Calculated properties

Q: What does PBEsol give for a (11-20) film of Zr2Zn2GaAl (about 8 Å thick, with Mg for the outermost Al)?
A: The avg. NN distance rNN is 2.629 angstrom, the vertical distance between the top and bottom atoms is 7.446 angstrom and the nearest-neighbour separation between a substitutional atom and the host film is 2.655 angstrom.

Task: estimate the PBEsol result for Ir₂LaMgGe₂ (101̄0) [P3̄m1] (7.5 Å thick).
Answer: avg. NN distance rNN 2.553 angstrom, distance between the top and bottom atomic planes of the slab 6.513 angstrom and minimum interatomic distance 2.342 angstrom

Q: What does r2SCAN give for La₂Sb (001) [Pnma] (10.5 Å thick)?
A: The avg. NN distance rNN is 3.268 angstrom, the distance between the top and bottom atomic planes of the slab is 9.236 angstrom and the minimum interatomic distance is 3.164 angstrom.

Q: What does r2SCAN give for CrMo₃C₄ (100) [Imm2] (7.1 Å thick)?
A: The avg. NN distance rNN is 2.049 angstrom, the distance between the top and bottom atomic planes of the slab is 5.626 angstrom and the minimum interatomic distance is 1.935 angstrom.

Task: estimate the r2SCAN result for WNiP₂ (101̄0) [P6₃/mmc] (11.5 Å thick).
Answer: avg. NN distance rNN 2.309 angstrom, distance between the top and bottom atomic planes of the slab 10.71 angstrom and minimum interatomic distance 2.204 angstrom

Task: estimate the PBEsol result for MnPrGe (100) [P4/nmm] (4.0 Å thick).
Answer: avg. NN distance rNN 2.613 angstrom, distance between the top and bottom atomic planes of the slab 2.207 angstrom and minimum interatomic distance 2.442 angstrom

Task: estimate the r2SCAN result for CuPSe (001) [Pnma] (8.0 Å thick).
Answer: avg. NN distance rNN 2.204 angstrom, distance between the top and bottom atomic planes of the slab 7.075 angstrom and minimum interatomic distance 2.155 angstrom

Q: What does r2SCAN give for MoNbTaP₃ (010) [Amm2] (8.1 Å thick)?
A: The avg. NN distance rNN is 2.471 angstrom, the distance between the top and bottom atomic planes of the slab is 7.189 angstrom and the minimum interatomic distance is 2.380 angstrom.

Q: What does r²SCAN+D3(BJ) give for a two-dimensional (2D) nanosheet of Bi₄Sb₂SeTe₈ [Cm] (1-layer)?
A: The avg. NN distance rNN is 3.005 angstrom, the vertical distance between the top and bottom atoms is 7.634 angstrom, the a-axis lattice constant is 4.308 angstrom and the lattice constant b is 22.40 angstrom.

Q: What does r2SCAN give for Cu₄AgNi (101̄0) [P3̄m1] (6.7 Å thick)?
A: The avg. NN distance rNN is 2.459 angstrom, the distance between the top and bottom atomic planes of the slab is 5.664 angstrom and the minimum interatomic distance is 2.402 angstrom.

Task: estimate the r2SCAN result for MnBa₂N₄ [Fmmm] (remark: doubtful: two programs disagree under PBEsol).
Answer: avg. NN distance rNN 2.206 angstrom

Q: What does r2SCAN give for Al₂Ta₃ (100) [P4/mbm] (6.9 Å thick)?
A: The avg. NN distance rNN is 2.613 angstrom, the distance between the top and bottom atomic planes of the slab is 5.662 angstrom and the minimum interatomic distance is 2.547 angstrom.

Task: estimate the PBEsol result for a (001) surface slab of Pd₅V₄ (roughly 7 Å in thickness, outermost Pd sites occupied by Pt).
Answer: avg. NN distance rNN 2.523 angstrom, vertical distance between the top and bottom atoms 5.607 angstrom and nearest-neighbour separation between a substitutional atom and the host film 2.594 angstrom

Task: estimate the r2SCAN result for the (100) surface of MgTiIrPt [I-4m2] (8.3 Å film).
Answer: avg. NN distance rNN 2.634 angstrom, distance between the top and bottom atomic planes of the slab 7.104 angstrom and minimum interatomic distance 2.548 angstrom

Task: estimate the r2SCAN result for Ga₄BP₄Sb (112̄0) [R3m] (3.8 Å thick).
Answer: avg. NN distance rNN 2.200 angstrom, distance between the top and bottom atomic planes of the slab 2.940 angstrom and minimum interatomic distance 1.863 angstrom

Q: What does r2SCAN give for AgZrMg (110) [P4/nmm] (11.6 Å thick)?
A: The avg. NN distance rNN is 2.845 angstrom, the distance between the top and bottom atomic planes of the slab is 9.700 angstrom and the minimum interatomic distance is 2.768 angstrom.

Q: What does PBEsol give for a (0001) surface slab of SnGa₂Mn₂ (roughly 15 angstroms thick, using the ordered phase's crystallographic axes, outermost gallium atoms replaced by aluminum)?
A: The avg. NN distance rNN is 2.501 angstrom, the vertical distance between the top and bottom atoms is 13.61 angstrom and the nearest-neighbour separation between a substitutional atom and the host film is 2.474 angstrom.

Task: estimate the PBEsol result for a (100) surface slab of NbTi₂C (roughly 10 angstroms thick, using the ordered phase's crystallographic axes, outermost titanium atoms replaced by hafnium).
Answer: avg. NN distance rNN 2.231 angstrom, vertical distance between the top and bottom atoms 8.705 angstrom and nearest-neighbour separation between a substitutional atom and the host film 2.186 angstrom

Task: estimate the HSE06 result for the (010) surface of Sr2GeNAs [P21/m] (3.9 Å film).
Answer: avg. NN distance rNN 2.198 angstrom, distance between the top and bottom atomic planes of the slab 3.046 angstrom and minimum interatomic distance 1.778 angstrom

Task: estimate the r2SCAN result for the (110) surface of Zr2AuZn [P4/mmm] (8.7 Å film).
Answer: avg. NN distance rNN 2.859 angstrom, distance between the top and bottom atomic planes of the slab 6.598 angstrom and minimum interatomic distance 2.832 angstrom

Task: estimate the HSE06+D3 result for a two-dimensional (2D) nanosheet of PtS₂Cl₂ [C2/m] (N = 2 layers).
Answer: avg. NN distance rNN 2.213 angstrom, vertical distance between the top and bottom atoms 11.30 angstrom and mean layer spacing 6.900 angstrom

Task: estimate the HSE06+D3 result for a two-dimensional (2D) nanosheet of RhBr₃ (rhodium(III) bromide) [C2/m] (N = 2 layers).
Answer: avg. NN distance rNN 2.475 angstrom, vertical distance between the top and bottom atoms 9.072 angstrom and mean layer spacing 6.276 angstrom

Q: What does r²SCAN+D3(BJ) give for a two-dimensional (2D) nanosheet of NiTe (nickel(II) telluride) [R3m] (N = 3 layers)?
A: The avg. NN distance rNN is 2.467 angstrom, the vertical distance between the top and bottom atoms is 16.88 angstrom and the mean layer spacing is 6.661 angstrom.

Task: estimate the r2SCAN result for IrLaSbO₆ (112̄0) [P312] (10.6 Å thick).
Answer: avg. NN distance rNN 1.993 angstrom, distance between the top and bottom atomic planes of the slab 9.710 angstrom and minimum interatomic distance 1.848 angstrom